First-principles data

With HSE06 on r²SCAN geometries, we obtain for a Ga atom (bonded to 4 O; 3.38 Å from the defect) at interstitial H (charge -1; as H on metal; nearest metals Zn at 1.7 Å, In at 2.0 Å, Zn at 2.1 Å, Ga at 2.7 Å and Ga at 3.4 Å) in melt-quenched amorphous InGaZnO4 (quench rate 270 K/ps) (remark: such values missed their lab check; a learned potential made the glass; usually not the lowest form at this charge) a ⁷¹Ga QCC (C_Q) of 12.2 MHz.

With RPBE, we obtain for isolated W_ad on Mo(110) (biaxial tension, ε = 3%) (remark: the same calculation in r2SCAN+rVV10 missed its lab check on metal adatoms) an Ead, free-atom reference (negative for exothermic adsorption) of -6.185 eV.

Calculations on wurtzite AlN:In with 8.33% cation substitution and In columns running along the c axis (Al44In4N48 cell relaxed to zero stress, spatially uniform P reversal passing through the layered hexagonal configuration) with PBEsol (remark: the same calculation in r2SCAN+rVV10 missed its lab check; real films switch at far lower fields) yield an intrinsic Ec from the steepest slope of the path (forward) of 31.9 MV/cm and a backward-switching intrinsic Ec, from the steepest gradient of the energy–polarization path of 32.2 MV/cm.

Calculations on a vacuum-separated HfO2 (010) slab containing 6 cation planes and constructed from the non-centrosymmetric orthorhombic structure (space group Pca2_1) (polar axis along c, 1 O per surface replaced by 2 Cl each, per 26 Å² cell) with LDA on r²SCAN+rVV10 geometries (remark: not checked against measurements) yield a surface energy γ (mean of both faces, relative to the crystal and free HCl and H2O at 0 K) of 1.08 J m-2, a total energy referenced to the monoclinic (P21/c) bulk crystal and isolated HCl and H2O at T = 0 K of 343.7 meV per cation, an E(parent bulk) − E(monoclinic P21/c bulk) of 48.6 meV per cation, a surface reaction energy for HCl on the bare film, per O swapped for 2 Cl with H2O eliminated (negative if downhill) of -1.730 eV and an absolute value of the vacuum-level discontinuity across the film of 0.00 eV.

Calculations on (2,4-dimethylpentadienyl)(ethylcyclopentadienyl)ruthenium adsorbed on a full inhibitor layer of trimethoxy(propyl)silane (bound by Si(nPr)(OMe)3 → SiC5H13O2* + CH3O*; 1.7 per nm²), less one molecule per cell, on bare (100) face of TiN (A = 1.78 nm² per cell) with transition-state theory on r²SCAN+rVV10 (remark: not checked against measurements; its electronic state is in doubt; with estimated vibrations) yield an Arrhenius activation energy for molecular desorption (250 °C) of 0.96 eV, a log10 A (s⁻¹), molecular desorption, 250 °C of 18.9, a lg(k_des/s⁻¹), molecular desorption, T = 150 °C of 7.4, a lg(k_des/s⁻¹), molecular desorption, T = 250 °C of 9.7 and a lg(k_des/s⁻¹), molecular desorption, T = 350 °C of 11.1.

Calculations on a single adatom of Co at a step of type A (square microfacet) on Ni(111) with transition-state theory on r²SCAN+rVV10 with RPBE's prefactor (remark: this method missed its lab check on barriers; only a scale, as the barrier is under 3 kT) yield a terrace site-to-site jump frequency per path at 25 °C of 4.1e+11 s⁻¹, a terrace site-to-site jump frequency per path at 100 °C of 5.8e+11 s⁻¹, a terrace site-to-site jump frequency per path at 250 °C of 8.8e+11 s⁻¹ and a terrace site-to-site jump frequency per path at 400 °C of 1.1e+12 s⁻¹.

Calculations on Au adatom on a freestanding 1T-phase PtSe2 monolayer with rev-vdW-DF2 (remark: such values missed their lab check) yield a (+/0) level relative to the valence band maximum of 0.26 eV, a (+/0) level's depth below the conduction band minimum of 1.04 eV and an ε(+1/0) − E_vac of -5.60 eV.

Calculations on Si-substituted rutile TiO2 (1 Si_Ti per 8-f.u. cell) (fully strained epitaxial (101) film on SnO2, P1 phase) with PBEsol (remark: not checked against measurements) yield an energy of the strained cell relative to the stress-free cell of 129.3 meV per formula unit, an avg. in-plane stress (tensile +, compressive −) of 9.1 GPa, an in-plane strain εa imposed through the basal lattice constant (tensile > 0) of 4.80 % and an in-plane epitaxial strain applied through c (positive for tension) of 10.23 %.